With PET-OMat-S (machine-learned potential), we obtain for a two-dimensional structure of Sn$_{2}$HfTe$_{3}$S$_{2}$Se a mixing energy relative to isostructural HfSn$_{2}$S$_{5}$Se and HfSn$_{2}$Te$_{5}$Se sheets of -20.26 meV atom⁻¹.